TaP4 (001) in C2/c, #15, 5.5 Å film by PBE → density of states within about 0.2 eV of the Fermi energy 0.330 states/eV per atom
PbTaS2 (11-20) in P63/mmc, #194, 4.9 Å film by LDA (remark: doubtful) → density of states within about 0.2 eV of the Fermi energy 0.418 states/eV per atom
IrPt in R-3m, (10-10) surface, 4.0 Å film by LDA → density of states within about 0.2 eV of the Fermi energy 1.803 states/eV per atom
VHfN2 (11-20) in P-6m2, #187, 8.9 Å film by PBEsol → density of states within about 0.2 eV of the Fermi energy 0.564 states/eV per atom
zirconium ditelluride in P-3m1, #164 by LDA → density of states within about 0.2 eV of the Fermi energy 0.342 states/eV per atom, average Fermi velocity 5.346 10⁵ m/s
LiPd2Sn in Fm-3m, (110) surface, 9.0 Å film by PBE (remark: doubtful) → density of states within about 0.2 eV of the Fermi energy 0.341 states/eV per atom
Mo2W, thin film exposing the (001) face, about 13 Å thick ({110} on the underlying cubic axes) by r²SCAN → density of states within about 0.2 eV of the Fermi energy 0.687 states/eV per atom
NbCrN in P4/nmm, (100) surface, 6.0 Å film by vdW-DF-cx → density of states within about 0.2 eV of the Fermi energy 0.816 states/eV per atom
ordered MnSi0.5Ge0.5 (100) in P21, #4, 9.2 Å film by r²SCAN → density of states within about 0.2 eV of the Fermi energy 0.527 states/eV per atom, spin polarization near E_F -23.50 %, highest spin moment of any atom 3.229 μB
RuVO4 (010) in Cmmm, #65, 13.3 Å film by PBE → density of states within about 0.2 eV of the Fermi energy 0.703 states/eV per atom
AlNb (11-20) in P-6m2, #187, 7.3 Å film by PBEsol (remark: doubtful) → density of states within about 0.2 eV of the Fermi energy 0.847 states/eV per atom
ordered In0.2Al0.8 (110) in I4/mmm, #139, 8.5 Å film by PBE (remark: doubtful) → density of states within about 0.2 eV of the Fermi energy 0.481 states/eV per atom
VMnN2 in R-3m, #166 by revPBE → density of states within about 0.2 eV of the Fermi energy 0.642 states/eV per atom, average Fermi velocity 3.647 10⁵ m/s, spin polarization near E_F 10.99 %, highest spin moment of any atom 2.885 μB
PdPtSi2 in Pmc21, #26 by PBE → density of states within about 0.2 eV of the Fermi energy 0.254 states/eV per atom
MoTa, thin film exposing the (010) face, about 14 Å thick ({110} on the underlying cubic axes), with Nb for the outermost Ta by PBEsol → density of states within about 0.2 eV of the Fermi energy 0.766 states/eV per atom
Tl2Ba (10-10) in P63/mmc, #194, 9.1 Å film by PBEsol → density of states within about 0.2 eV of the Fermi energy 1.054 states/eV per atom
titanium(III) oxychloride in Pmmn, #59, 2D slab, 1 layer by LDA → density of states within about 0.2 eV of the Fermi energy 0.515 states/eV per atom
vanadium(III) chloride in R-3, #148, 2D slab, 1 layer by PBE+D3(BJ) → density of states within about 0.2 eV of the Fermi energy 0.981 states/eV per atom, spin polarization near E_F 100 %, highest spin moment of any atom 1.849 μB
FeMnCaP2 (100) in I-4m2, #119, 3.8 Å film by PBE (remark: doubtful) → density of states within about 0.2 eV of the Fermi energy 1.259 states/eV per atom
AuCu2Al in Pmmm, (110) surface, 4.4 Å film by vdW-DF2 → density of states within about 0.2 eV of the Fermi energy 0.279 states/eV per atom
ZrTiSe4 in P2/m by PBE+D3(BJ) → density of states within about 0.2 eV of the Fermi energy 0.216 states/eV per atom
WTi (001) in P21/m, #11, 5.1 Å film by PBE → density of states within about 0.2 eV of the Fermi energy 1.928 states/eV per atom
α-tin monoxide in P4/nmm, #129 by LDA → density of states within about 0.2 eV of the Fermi energy 0.051 states/eV per atom
CuAl5, (001) film, about 13 Å thick ({111} on the underlying cubic axes), with Ga for the outermost Al by PBE (remark: doubtful) → density of states within about 0.2 eV of the Fermi energy 0.340 states/eV per atom
MoGeSi (010) in Fdd2, #43, 11.0 Å film by LDA → density of states within about 0.2 eV of the Fermi energy 0.671 states/eV per atom
alpha-tantalum hemicarbide in P-3m1, #164 by RPBE → density of states within about 0.2 eV of the Fermi energy 0.234 states/eV per atom, average Fermi velocity 4.333 10⁵ m/s
ZnPdSr2Si6 (010) in Cm, #8, 6.6 Å film by WC (remark: doubtful) → density of states within about 0.2 eV of the Fermi energy 0.348 states/eV per atom
rock-salt TaC in Fm-3m by PBEsol → density of states within about 0.2 eV of the Fermi energy 0.317 states/eV per atom, average Fermi velocity 9.634 10⁵ m/s
RbZrFeAs2 in I-4m2, (100) surface, 8.4 Å film by WC → density of states within about 0.2 eV of the Fermi energy 0.547 states/eV per atom, spin polarization near E_F -74.00 %, highest spin moment of any atom 2.640 μB
NbTiO4 (100) in I-4m2, #119, 3.9 Å film by PBEsol → density of states within about 0.2 eV of the Fermi energy 0.387 states/eV per atom
Cu2SrN2 (110) in P2/m, #10, 5.0 Å film by r²SCAN → density of states within about 0.2 eV of the Fermi energy 0.729 states/eV per atom
Sr4PdPb in Pmn21, (100) surface, 10.7 Å film by PBE → density of states within about 0.2 eV of the Fermi energy 0.663 states/eV per atom